Relaxed structures from a DFT study of interstitial F at the coincidence interface of Al-terminated θ-CuAl2(001) with N-terminated WC-type TaN(0001)

They can include metastable forms and reference structures, such as a clean host or a free molecule. Learned potentials proposed many of the starting structures, and made any amorphous part.

A periodic cell (Al70Cu35FN60Ta45), relaxed in r2SCAN with the first 48 atoms held:
211
Lattice="6.0007 6.0007 0 -12.0015 6.0007 0 1.5852 -1.3009 23.6396" pbc="T T T"
Al -7.888 7.92 0.048
Al -6.101 5.564 0.121
Cu -2.649 1.955 0.207
Cu -4.348 3.861 0.344
Cu -5.014 10.534 0.313
Cu 1.982 3.506 0.373
Ta 2.414 3.296 19.545
Ta -8.792 6.501 19.523
Ta 0.441 1.294 19.583
Ta -2.379 2.1 19.61
Ta -5.167 2.895 19.628
Ta -8.007 3.704 19.608
Ta -0.363 4.107 19.622
Ta 4.445 5.267 19.611
Ta -6.003 5.741 19.588
Ta 1.62 6.073 19.624
Ta -3.972 7.672 19.572
Ta -6.811 8.509 19.629
Ta -4.737 10.483 19.587
Ta -3.17 4.881 19.679
Ta -1.151 6.881 19.659
N 3.539 2.09 20.931
N -4.884 4.519 20.934
N -5.588 7.357 20.91
N 1.65 0.088 20.95
N -1.157 0.886 21.026
N -3.944 1.644 20.988
N 0.851 2.896 20.973
N -1.916 3.66 20.967
N 5.71 4.121 21.015
N 2.834 4.846 21.013
N -7.643 5.353 20.952
N 0.045 5.705 20.963
N -2.757 6.54 20.968
N -3.585 9.213 20.992
N -0.752 8.518 21.182
Al 0.135 -0.305 21.998
Al -0.708 2.571 22.012
Al -6.489 4.3 21.966
Al 3.184 6.413 22.008
Al -2.411 8.03 22.04
Al -5.239 8.851 21.987
Al 2.431 3.262 22.124
Cu -4.394 6.072 22.137
Al -8.789 6.513 22.086
Al 0.871 7.958 22.419
Cu -2.256 4.601 22.759
Al 0.235 5.35 22.809
Cu -0.27 2.6 0.218
Cu 0.583 7.704 0.597
Cu 4.34 4.409 0.694
Cu -1.965 4.692 0.657
Cu -8.522 5.19 0.705
Cu -5.391 8 0.728
Al -10.38 6.836 1.038
Al 2.287 5.919 1.379
Al -3.909 6.064 1.689
Al -3.27 8.957 1.655
Al -1.084 0.754 1.817
Al -1.293 6.968 2.021
Al 0.157 4.256 2.123
Al -5.973 3.83 2.215
Al -3.087 2.775 2.315
Al -7.167 6.76 2.296
Al -8.902 8.763 2.412
Al -5.966 9.922 2.418
Cu 0.824 1.932 3.087
Cu -8.11 4.652 3.122
Cu -2.121 4.885 3.104
Cu 0.841 7.65 3.123
Cu 3.917 4.886 3.184
Cu -5.081 7.731 3.164
Al -1.168 2.767 4.349
Al -9.23 6.768 4.288
Al -4.259 3.851 4.428
Al 5.929 5.83 4.419
Al 2.892 6.807 4.371
Al -3.094 6.857 4.37
Al -4.147 9.831 4.38
Al -6.095 5.711 4.49
Al -0.098 5.767 4.492
Al -7.247 8.684 4.527
Al -1.183 8.707 4.465
Al 1.801 3.893 4.556
Cu -8.19 4.834 5.524
Cu -2.176 4.821 5.488
Cu -5.131 7.82 5.543
Cu 3.898 4.821 5.637
Cu 0.849 7.769 5.641
Cu 0.832 1.82 5.672
Al -3.102 2.82 6.566
Al -1.269 0.848 6.747
Al -6.185 3.849 6.749
Al -0.15 3.943 6.684
Al -4.212 5.742 6.668
Al -10.197 5.782 6.718
Al -3.126 8.811 6.722
Al 1.944 5.704 6.826
Al -1.237 6.821 6.791
Al -7.174 6.869 6.778
Al -6.181 9.804 6.771
Al 2.98 2.853 6.879
Cu -2.124 4.752 7.948
Cu -8.232 4.804 7.965
Cu -5.053 7.835 7.971
Al 0.741 1.912 8.19
Al 0.951 7.754 8.21
Cu -4.346 4.031 8.637
Al 4.214 5.129 8.891
Al -2.285 2.241 8.981
Al -8.83 6.88 9.03
Al -4.955 10.477 8.961
Al -6.123 5.775 9.082
Al -3.371 6.456 9.113
Cu -6.714 3.239 9.197
Cu -6.983 8.649 9.161
Cu 2.452 3.303 9.309
Cu -0.214 4.006 9.273
Cu 1.798 5.839 9.316
Cu -0.921 6.605 9.313
Cu -3.154 8.899 9.256
F 0.36 1.234 10.36
Al 4.011 3.674 11.241
Al -9.187 4.875 11.156
Al 5.957 5.639 11.25
Al -7.178 6.905 11.245
Al 0.526 7.229 11.239
Al -2.23 7.972 11.223
Al -5.152 8.873 11.172
Al 2.043 1.713 11.292
Al -0.871 2.574 11.297
Al -6.306 4.095 11.344
Al 1.247 4.458 11.261
Al -1.515 5.215 11.261
Al 3.176 6.535 11.259
Al -4.382 6.009 11.377
N -1.191 0.886 12.318
N -7.601 5.277 12.299
N -10.386 6.076 12.303
N -5.562 7.306 12.301
N -8.358 8.074 12.35
N -0.742 8.462 12.347
N -3.569 9.282 12.326
N -6.375 10.066 12.326
N 0.831 2.869 12.353
N -1.92 3.719 12.41
N -4.825 4.53 12.422
N 2.849 4.864 12.363
N 0.051 5.668 12.386
N -2.745 6.469 12.36
N 2.015 7.622 12.393
Ta 0.417 1.283 13.795
Ta -2.393 2.101 13.776
Ta -5.152 2.882 13.782
Ta 2.432 3.279 13.816
Ta -0.361 4.084 13.832
Ta -3.169 4.869 13.791
Ta 4.423 5.289 13.809
Ta -5.985 5.694 13.814
Ta 1.634 6.075 13.827
Ta -8.781 6.475 13.791
Ta -1.161 6.879 13.828
Ta -3.964 7.692 13.799
Ta -6.767 8.487 13.8
Ta -1.977 9.68 13.794
Ta -4.773 10.485 13.786
N 1.62 0.083 15.224
N -1.182 0.893 15.236
N -3.976 1.691 15.244
N 3.63 2.085 15.229
N 0.825 2.88 15.244
N -1.979 3.691 15.248
N 5.628 4.088 15.233
N -4.776 4.491 15.24
N 2.833 4.888 15.249
N -7.583 5.281 15.233
N -2.773 6.485 15.25
N -5.571 7.296 15.238
N -0.769 8.491 15.246
N -3.573 9.289 15.231
N 0.024 5.694 15.269
Ta 0.422 1.286 16.688
Ta -2.374 2.09 16.704
Ta -5.173 2.889 16.711
Ta 2.428 3.288 16.688
Ta -7.967 3.681 16.698
Ta -0.376 4.089 16.715
Ta -3.173 4.887 16.72
Ta 4.432 5.29 16.701
Ta -5.971 5.688 16.698
Ta 1.629 6.092 16.716
Ta -8.774 6.484 16.673
Ta -1.17 6.889 16.724
Ta -3.968 7.681 16.696
Ta -6.77 8.49 16.695
Ta -4.772 10.484 16.688
N 1.615 0.091 18.101
N -1.177 0.889 18.124
N -3.978 1.698 18.146
N 3.623 2.098 18.099
N 0.82 2.887 18.113
N 5.629 4.092 18.128
N 2.835 4.897 18.126
N -7.58 5.291 18.111
N -5.589 7.306 18.113
N -0.772 8.497 18.149
N -3.571 9.289 18.116
N -1.982 3.695 18.153
N -4.777 4.495 18.152
N 0.025 5.699 18.151
N -2.765 6.476 18.153

A periodic cell (Al70Cu35FN60Ta45), relaxed in r2SCAN with the first 48 atoms held:
211
Lattice="6.0007 6.0007 0 -12.0015 6.0007 0 1.5852 -1.3009 23.6396" pbc="T T T"
Al -7.888 7.92 0.048
Al -6.101 5.564 0.121
Cu -2.649 1.955 0.207
Cu -4.348 3.861 0.344
Cu -5.014 10.534 0.313
Cu 1.982 3.506 0.373
Ta 2.414 3.296 19.545
Ta -8.792 6.501 19.523
Ta 0.441 1.294 19.583
Ta -2.379 2.1 19.61
Ta -5.167 2.895 19.628
Ta -8.007 3.704 19.608
Ta -0.363 4.107 19.622
Ta 4.445 5.267 19.611
Ta -6.003 5.741 19.588
Ta 1.62 6.073 19.624
Ta -3.972 7.672 19.572
Ta -6.811 8.509 19.629
Ta -4.737 10.483 19.587
Ta -3.17 4.881 19.679
Ta -1.151 6.881 19.659
N 3.539 2.09 20.931
N -4.884 4.519 20.934
N -5.588 7.357 20.91
N 1.65 0.088 20.95
N -1.157 0.886 21.026
N -3.944 1.644 20.988
N 0.851 2.896 20.973
N -1.916 3.66 20.967
N 5.71 4.121 21.015
N 2.834 4.846 21.013
N -7.643 5.353 20.952
N 0.045 5.705 20.963
N -2.757 6.54 20.968
N -3.585 9.213 20.992
N -0.752 8.518 21.182
Al 0.135 -0.305 21.998
Al -0.708 2.571 22.012
Al -6.489 4.3 21.966
Al 3.184 6.413 22.008
Al -2.411 8.03 22.04
Al -5.239 8.851 21.987
Al 2.431 3.262 22.124
Cu -4.394 6.072 22.137
Al -8.789 6.513 22.086
Al 0.871 7.958 22.419
Cu -2.256 4.601 22.759
Al 0.235 5.35 22.809
Cu -0.265 2.585 0.245
Cu 0.577 7.697 0.597
Cu 4.329 4.398 0.696
Cu -1.971 4.688 0.658
Cu -8.523 5.169 0.698
Cu -5.398 7.988 0.734
Al -10.369 6.825 1.013
Al 2.292 5.918 1.398
Al -3.278 8.937 1.649
Al -3.916 6.053 1.689
Al -1.078 0.698 1.781
Al -1.307 6.952 2.027
Al 0.146 4.287 2.105
Al -5.977 3.791 2.205
Al -3.102 2.739 2.32
Al -7.178 6.739 2.294
Al -8.905 8.75 2.405
Al -5.991 9.883 2.419
Cu 0.792 1.93 3.019
Cu -8.115 4.62 3.106
Cu -2.148 4.86 3.107
Cu 0.833 7.597 3.125
Cu 3.902 4.855 3.224
Cu -5.094 7.702 3.171
Al -9.261 6.706 4.22
Al -1.182 2.755 4.338
Al -4.271 3.824 4.428
Al 5.899 5.781 4.417
Al -3.105 6.821 4.386
Al 2.891 6.788 4.385
Al -1.202 8.681 4.45
Al -4.159 9.799 4.375
Al 1.77 3.86 4.533
Al -6.117 5.673 4.489
Al -0.137 5.719 4.508
Al -7.296 8.656 4.55
Cu -8.211 4.798 5.515
Cu -2.186 4.776 5.506
Cu -5.16 7.781 5.539
Cu 0.809 1.771 5.56
Cu 0.818 7.743 5.628
Cu 3.856 4.787 5.715
Al -3.116 2.775 6.564
Al -6.222 3.82 6.745
Al 1.724 5.646 6.728
Al -4.226 5.699 6.668
Al -10.207 5.833 6.687
Al -3.146 8.77 6.72
Al -6.11 9.772 6.749
Al -1.189 0.893 6.761
Al -0.185 3.691 6.793
Al -7.222 6.848 6.774
Al -1.269 6.763 6.795
Al 2.746 2.667 6.857
Cu -2.13 4.688 7.985
Cu -8.275 4.774 7.957
Cu -5.078 7.78 7.959
Al 3.837 4.83 8.237
Al 0.922 7.744 8.185
Cu -4.381 4.013 8.635
Al 0.501 1.488 8.924
Al -4.886 10.602 8.941
Al -2.321 2.239 8.995
Al -8.835 6.845 9.039
Al -6.152 5.751 9.077
Al -3.37 6.443 9.102
Cu -6.744 3.214 9.205
Cu -6.99 8.655 9.161
Cu 2.351 3.21 9.308
Cu -0.233 3.941 9.311
Cu 1.715 5.793 9.269
Cu -0.919 6.578 9.311
Cu -3.206 8.893 9.261
F 4.459 5.381 10.343
Al 4.005 3.651 11.238
Al -9.15 4.867 11.166
Al -7.174 6.913 11.241
Al 0.501 7.233 11.242
Al -2.238 7.976 11.219
Al -5.167 8.911 11.151
Al 0.07 -0.233 11.253
Al 2.013 1.709 11.287
Al -0.819 2.545 11.289
Al -6.298 4.096 11.341
Al 1.248 4.467 11.265
Al -1.521 5.198 11.259
Al 3.136 6.601 11.263
Al -4.385 6.022 11.373
N -1.176 0.909 12.32
N 2.849 4.878 12.342
N -7.588 5.282 12.307
N -10.355 6.091 12.335
N -5.56 7.322 12.291
N -8.362 8.077 12.347
N -0.743 8.465 12.346
N -3.565 9.29 12.325
N -6.364 10.106 12.287
N 0.841 2.876 12.372
N -1.91 3.707 12.404
N -4.822 4.537 12.419
N 0.049 5.671 12.386
N -2.745 6.474 12.356
N 1.998 7.637 12.4
Ta 0.423 1.294 13.814
Ta -2.389 2.11 13.776
Ta -5.153 2.888 13.785
Ta 2.439 3.289 13.815
Ta -0.361 4.089 13.834
Ta -3.167 4.872 13.787
Ta 4.43 5.299 13.789
Ta -5.981 5.701 13.813
Ta 1.634 6.08 13.826
Ta -8.771 6.485 13.798
Ta -1.162 6.883 13.827
Ta -3.963 7.699 13.794
Ta -6.761 8.501 13.789
Ta -1.974 9.685 13.795
Ta -4.769 10.492 13.784
N 1.626 0.088 15.229
N -1.181 0.897 15.236
N -3.975 1.696 15.245
N 3.635 2.093 15.228
N 0.829 2.889 15.249
N -1.977 3.695 15.248
N 5.631 4.097 15.226
N -4.774 4.496 15.239
N 2.838 4.894 15.244
N -7.578 5.286 15.235
N -2.772 6.488 15.248
N -5.569 7.303 15.234
N -0.768 8.494 15.246
N -3.571 9.293 15.229
N 0.025 5.698 15.269
Ta 0.424 1.289 16.691
Ta -2.373 2.093 16.704
Ta -5.172 2.893 16.711
Ta 2.431 3.293 16.688
Ta -7.966 3.684 16.698
Ta -0.374 4.093 16.716
Ta -3.172 4.89 16.719
Ta 4.433 5.294 16.697
Ta -5.969 5.692 16.697
Ta 1.631 6.095 16.715
Ta -8.771 6.488 16.675
Ta -1.169 6.892 16.724
Ta -3.967 7.685 16.694
Ta -6.768 8.495 16.692
Ta -4.77 10.488 16.687
N 1.616 0.093 18.102
N -1.176 0.891 18.124
N -3.977 1.7 18.146
N 3.625 2.1 18.099
N 0.821 2.89 18.113
N 5.63 4.094 18.127
N 2.837 4.899 18.125
N -7.579 5.293 18.111
N -5.588 7.308 18.112
N -0.772 8.499 18.149
N -3.57 9.29 18.116
N -1.982 3.697 18.152
N -4.777 4.497 18.152
N 0.025 5.701 18.151
N -2.765 6.478 18.152

A periodic cell (Al70Cu35FN60Ta45), relaxed in r2SCAN with the first 48 atoms held:
211
Lattice="6.0007 6.0007 0 -12.0015 6.0007 0 1.5852 -1.3009 23.6396" pbc="T T T"
Al -7.888 7.92 0.048
Al -6.101 5.564 0.121
Cu -2.649 1.955 0.207
Cu -4.348 3.861 0.344
Cu -5.014 10.534 0.313
Cu 1.982 3.506 0.373
Ta 2.414 3.296 19.545
Ta -8.792 6.501 19.523
Ta 0.441 1.294 19.583
Ta -2.379 2.1 19.61
Ta -5.167 2.895 19.628
Ta -8.007 3.704 19.608
Ta -0.363 4.107 19.622
Ta 4.445 5.267 19.611
Ta -6.003 5.741 19.588
Ta 1.62 6.073 19.624
Ta -3.972 7.672 19.572
Ta -6.811 8.509 19.629
Ta -4.737 10.483 19.587
Ta -3.17 4.881 19.679
Ta -1.151 6.881 19.659
N 3.539 2.09 20.931
N -4.884 4.519 20.934
N -5.588 7.357 20.91
N 1.65 0.088 20.95
N -1.157 0.886 21.026
N -3.944 1.644 20.988
N 0.851 2.896 20.973
N -1.916 3.66 20.967
N 5.71 4.121 21.015
N 2.834 4.846 21.013
N -7.643 5.353 20.952
N 0.045 5.705 20.963
N -2.757 6.54 20.968
N -3.585 9.213 20.992
N -0.752 8.518 21.182
Al 0.135 -0.305 21.998
Al -0.708 2.571 22.012
Al -6.489 4.3 21.966
Al 3.184 6.413 22.008
Al -2.411 8.03 22.04
Al -5.239 8.851 21.987
Al 2.431 3.262 22.124
Cu -4.394 6.072 22.137
Al -8.789 6.513 22.086
Al 0.871 7.958 22.419
Cu -2.256 4.601 22.759
Al 0.235 5.35 22.809
Cu -0.269 2.606 0.23
Cu 0.577 7.703 0.593
Cu 4.332 4.406 0.688
Cu -1.973 4.699 0.653
Cu -8.518 5.172 0.701
Cu -5.39 7.994 0.732
Al -10.367 6.83 1.019
Al 2.29 5.929 1.394
Al -3.926 6.048 1.705
Al -3.277 8.949 1.662
Al -1.071 0.722 1.774
Al -1.299 6.969 2.025
Al 0.15 4.285 2.115
Al -6.008 3.804 2.189
Al -3.081 2.768 2.312
Al -7.169 6.756 2.293
Al -8.892 8.763 2.406
Al -5.985 9.901 2.415
Cu 0.813 1.947 3.023
Cu -8.126 4.654 3.117
Cu -2.125 4.888 3.101
Cu 0.844 7.634 3.119
Cu 3.912 4.881 3.194
Cu -5.092 7.729 3.176
Al -1.16 2.776 4.325
Al -9.239 6.756 4.261
Al -4.273 3.881 4.383
Al 5.916 5.825 4.393
Al 2.9 6.804 4.367
Al -3.1 6.857 4.371
Al -4.161 9.832 4.388
Al 1.797 3.892 4.547
Al -6.116 5.714 4.488
Al -0.099 5.742 4.513
Al -1.19 8.71 4.45
Al -7.281 8.696 4.555
Cu -8.204 4.826 5.52
Cu -2.168 4.822 5.488
Cu 0.836 1.803 5.582
Cu -5.151 7.828 5.554
Cu 0.835 7.758 5.623
Cu 3.88 4.822 5.678
Al -3.121 2.797 6.464
Al -4.218 5.763 6.647
Al -1.175 0.862 6.714
Al -6.206 3.843 6.731
Al -10.213 5.85 6.71
Al -3.152 8.82 6.745
Al -0.132 3.767 6.751
Al 1.891 5.651 6.831
Al -1.233 6.849 6.784
Al -7.207 6.879 6.771
Al -6.185 9.825 6.784
Al 2.813 2.789 6.885
Cu -2.083 4.809 7.934
Cu -8.253 4.82 7.96
Cu -5.099 7.845 7.989
Al 0.991 7.748 8.195
Cu -4.346 4.055 8.51
Al -1.999 2.474 8.657
Al 0.533 1.485 8.926
Al 4.126 5.165 8.854
Al -8.813 6.89 9.038
Al -4.948 10.61 8.957
Al -6.121 5.747 9.071
Al -3.371 6.489 9.098
Cu -6.716 3.226 9.18
Cu -7.013 8.76 9.161
Cu 2.392 3.253 9.295
Cu -0.163 3.981 9.3
Cu 1.719 5.774 9.314
Cu -0.908 6.615 9.315
Cu -3.206 8.956 9.283
F -2.483 2.126 10.356
Al 4.013 3.681 11.24
Al -9.175 4.875 11.172
Al 5.975 5.746 11.188
Al -7.175 6.907 11.235
Al -2.224 7.968 11.209
Al -5.157 8.906 11.164
Al 2.019 1.698 11.285
Al -0.798 2.572 11.326
Al -6.306 4.092 11.338
Al 1.248 4.457 11.285
Al -1.51 5.215 11.261
Al 3.132 6.494 11.291
Al 0.508 7.219 11.253
Al -4.38 6.017 11.37
N -1.192 0.9 12.296
N -7.594 5.278 12.301
N -10.38 6.083 12.309
N -5.561 7.317 12.286
N -8.362 8.078 12.339
N -0.744 8.461 12.349
N -3.568 9.287 12.333
N -6.369 10.101 12.294
N 0.846 2.872 12.375
N -1.901 3.717 12.417
N -4.822 4.53 12.414
N 2.847 4.857 12.369
N 0.05 5.664 12.399
N -2.744 6.473 12.359
N 2 7.606 12.417
Ta 0.42 1.283 13.805
Ta -2.393 2.103 13.775
Ta -5.152 2.882 13.784
Ta 2.439 3.277 13.823
Ta -0.361 4.086 13.845
Ta -3.167 4.869 13.788
Ta 4.431 5.293 13.801
Ta -5.982 5.697 13.809
Ta 1.632 6.073 13.842
Ta -8.776 6.481 13.79
Ta -1.164 6.881 13.831
Ta -3.965 7.696 13.794
Ta -6.764 8.495 13.788
Ta -1.976 9.682 13.794
Ta -4.774 10.491 13.779
N 1.623 0.085 15.224
N -1.181 0.893 15.238
N -3.976 1.692 15.248
N 3.635 2.087 15.228
N 5.63 4.092 15.227
N -4.776 4.492 15.238
N -7.58 5.284 15.232
N -2.774 6.486 15.249
N -5.571 7.299 15.233
N -0.769 8.492 15.247
N -3.573 9.291 15.229
N 0.828 2.881 15.251
N -1.979 3.692 15.25
N 2.839 4.887 15.252
N 0.022 5.696 15.277
Ta 0.423 1.286 16.69
Ta -2.374 2.09 16.705
Ta -5.173 2.891 16.712
Ta 2.431 3.289 16.691
Ta -7.967 3.683 16.697
Ta -0.375 4.09 16.72
Ta -3.173 4.888 16.719
Ta 4.433 5.291 16.7
Ta -5.97 5.689 16.695
Ta 1.63 6.093 16.72
Ta -8.772 6.485 16.673
Ta -1.17 6.89 16.726
Ta -3.968 7.683 16.694
Ta -6.768 8.491 16.692
Ta -4.771 10.485 16.686
N 1.616 0.092 18.101
N -1.176 0.89 18.125
N -3.978 1.699 18.147
N 3.625 2.098 18.099
N 0.821 2.888 18.114
N 5.629 4.092 18.127
N 2.837 4.897 18.127
N -7.579 5.292 18.111
N -5.589 7.306 18.112
N -0.772 8.498 18.149
N -3.571 9.289 18.116
N -1.983 3.696 18.154
N -4.778 4.496 18.151
N 0.024 5.699 18.152
N -2.766 6.477 18.153

A periodic cell (Al70Cu35FN60Ta45), relaxed in r2SCAN with the first 48 atoms held:
211
Lattice="6.0007 6.0007 0 -12.0015 6.0007 0 1.5852 -1.3009 23.6396" pbc="T T T"
Al -7.888 7.92 0.048
Al -6.101 5.564 0.121
Cu -2.649 1.955 0.207
Cu -4.348 3.861 0.344
Cu -5.014 10.534 0.313
Cu 1.982 3.506 0.373
Ta 2.414 3.296 19.545
Ta -8.792 6.501 19.523
Ta 0.441 1.294 19.583
Ta -2.379 2.1 19.61
Ta -5.167 2.895 19.628
Ta -8.007 3.704 19.608
Ta -0.363 4.107 19.622
Ta 4.445 5.267 19.611
Ta -6.003 5.741 19.588
Ta 1.62 6.073 19.624
Ta -3.972 7.672 19.572
Ta -6.811 8.509 19.629
Ta -4.737 10.483 19.587
Ta -3.17 4.881 19.679
Ta -1.151 6.881 19.659
N 3.539 2.09 20.931
N -4.884 4.519 20.934
N -5.588 7.357 20.91
N 1.65 0.088 20.95
N -1.157 0.886 21.026
N -3.944 1.644 20.988
N 0.851 2.896 20.973
N -1.916 3.66 20.967
N 5.71 4.121 21.015
N 2.834 4.846 21.013
N -7.643 5.353 20.952
N 0.045 5.705 20.963
N -2.757 6.54 20.968
N -3.585 9.213 20.992
N -0.752 8.518 21.182
Al 0.135 -0.305 21.998
Al -0.708 2.571 22.012
Al -6.489 4.3 21.966
Al 3.184 6.413 22.008
Al -2.411 8.03 22.04
Al -5.239 8.851 21.987
Al 2.431 3.262 22.124
Cu -4.394 6.072 22.137
Al -8.789 6.513 22.086
Al 0.871 7.958 22.419
Cu -2.256 4.601 22.759
Al 0.235 5.35 22.809
Cu -0.266 2.609 0.244
Cu 0.568 7.702 0.601
Cu 4.325 4.402 0.675
Cu -1.976 4.692 0.659
Cu -8.521 5.167 0.69
Cu -5.394 7.992 0.721
Al -10.361 6.83 1.008
Al 2.292 5.929 1.374
Al -3.279 8.942 1.629
Al -1.068 0.696 1.741
Al -3.919 6.047 1.692
Al -1.315 6.955 2.041
Al 0.137 4.316 2.11
Al -5.972 3.796 2.214
Al -3.119 2.739 2.319
Al -7.186 6.746 2.285
Al -8.904 8.759 2.393
Al -6.002 9.886 2.404
Cu 0.781 1.958 2.994
Cu -8.119 4.628 3.099
Cu -2.152 4.861 3.115
Cu 0.82 7.598 3.141
Cu -5.095 7.703 3.147
Cu 3.89 4.879 3.185
Al -9.259 6.736 4.208
Al -1.217 2.765 4.335
Al -4.157 9.803 4.346
Al -4.285 3.822 4.431
Al 5.885 5.796 4.389
Al -3.118 6.821 4.388
Al 2.862 6.781 4.406
Al 1.766 3.904 4.507
Al -6.119 5.681 4.465
Al -0.144 5.724 4.54
Al -7.313 8.671 4.53
Al -1.208 8.687 4.459
Cu 0.755 1.796 5.521
Cu -8.221 4.805 5.5
Cu -2.209 4.786 5.521
Cu -5.164 7.792 5.509
Cu 3.851 4.783 5.694
Cu 0.803 7.739 5.655
Al -3.153 2.803 6.589
Al -5.999 9.925 6.571
Al -1.255 0.887 6.726
Al -4.269 5.714 6.668
Al -10.188 5.913 6.662
Al -7.264 6.834 6.712
Al 2.593 2.752 6.804
Al -0.208 3.721 6.789
Al -6.251 3.826 6.756
Al 1.851 5.644 6.849
Al -1.303 6.784 6.801
Al -3.182 8.775 6.76
Cu -8.324 4.783 7.934
Cu -5.204 7.841 7.927
Cu -2.162 4.727 8.009
Al 0.87 7.755 8.194
Cu -7.473 8.883 8.2
Cu -4.417 4.021 8.662
Al 0.434 1.506 8.923
Al 4.143 5.261 8.897
Al -4.979 10.703 8.877
Al -2.352 2.232 9.006
Al -8.899 6.865 9.004
Al -6.202 5.713 9.054
Al -3.446 6.532 9.074
Cu -0.856 9.213 9.201
Cu 2.341 3.318 9.293
Cu -0.23 3.962 9.303
Cu 1.731 5.878 9.333
Cu -0.961 6.581 9.322
Cu -3.374 8.991 9.341
F -6.659 8.497 10.389
Al 3.987 3.726 11.234
Al -9.157 4.872 11.174
Al 5.976 5.749 11.19
Al 0.517 7.22 11.246
Al -2.212 7.954 11.186
Al 2.018 1.707 11.265
Al -0.822 2.547 11.286
Al -6.296 4.076 11.338
Al 1.24 4.472 11.27
Al -1.518 5.199 11.263
Al 3.162 6.553 11.267
Al -7.165 6.846 11.284
Al -5.066 8.907 11.278
Al -4.378 6.014 11.367
N -1.181 0.896 12.312
N -7.588 5.263 12.322
N -10.371 6.078 12.299
N -5.541 7.3 12.319
N -8.352 8.082 12.321
N -0.74 8.457 12.345
N -6.358 10.106 12.297
N 0.844 2.873 12.359
N -1.907 3.705 12.403
N -4.821 4.532 12.417
N 2.847 4.877 12.366
N 0.051 5.667 12.391
N -2.741 6.472 12.355
N 2.012 7.626 12.4
N -3.543 9.298 12.381
Ta 0.425 1.288 13.801
Ta -2.387 2.104 13.775
Ta -5.147 2.882 13.784
Ta 2.442 3.281 13.812
Ta -0.357 4.083 13.833
Ta -3.163 4.866 13.787
Ta 4.437 5.294 13.8
Ta -5.973 5.695 13.821
Ta 1.639 6.076 13.831
Ta -8.773 6.485 13.791
Ta -1.157 6.878 13.828
Ta -3.953 7.689 13.812
Ta -6.761 8.496 13.789
Ta -1.967 9.68 13.808
Ta -4.768 10.498 13.792
N 1.627 0.089 15.227
N -1.177 0.895 15.236
N -3.971 1.692 15.246
N 3.637 2.09 15.225
N 0.832 2.883 15.245
N -1.974 3.691 15.247
N 5.633 4.093 15.229
N -4.77 4.491 15.241
N 2.84 4.889 15.246
N -7.577 5.285 15.238
N -5.566 7.299 15.239
N -0.763 8.49 15.249
N -3.567 9.291 15.239
N 0.028 5.694 15.271
N -2.768 6.483 15.251
Ta 0.426 1.288 16.689
Ta -2.371 2.09 16.704
Ta -5.169 2.89 16.712
Ta 2.433 3.291 16.688
Ta -7.963 3.682 16.702
Ta -0.372 4.09 16.716
Ta -3.169 4.887 16.72
Ta 4.435 5.292 16.699
Ta -5.967 5.689 16.7
Ta 1.633 6.093 16.716
Ta -8.769 6.486 16.674
Ta -1.166 6.889 16.725
Ta -3.964 7.682 16.699
Ta -6.766 8.492 16.693
Ta -4.768 10.486 16.689
N 1.617 0.093 18.101
N -1.174 0.89 18.124
N -3.976 1.699 18.146
N 3.626 2.099 18.098
N 0.823 2.888 18.113
N 5.63 4.093 18.128
N 2.838 4.897 18.125
N -7.578 5.293 18.113
N -5.588 7.307 18.113
N -0.77 8.497 18.15
N -3.569 9.29 18.118
N -1.98 3.695 18.152
N -4.775 4.495 18.152
N 0.026 5.699 18.151
N -2.763 6.476 18.154
